DFT results

We ran RPBE ΔSCF on r2SCAN+rVV10 geometries on a surface Ir atom (bonded to 9 Ir, and to C of the adsorbate; 0.1 Å above the adsorbate-free surface's top heavy atom; one of 3 alike) beside the adsorbed product of the step Pt(MeCp)Me3 → Pt(MeCp)Me2* + Me* on bare Ir(111) (coverage 0.98 per nm²) (remark: its lab check passed, but had no case like this; the product may have lower forms) and found that its core-level Ir 4f7/2 binding energy (from the Fermi level, calibrated to one measured line) is 60.52 eV and its core-level Ir 4f7/2 binding-energy shift (relative to the substrate's own line) is -0.29 eV.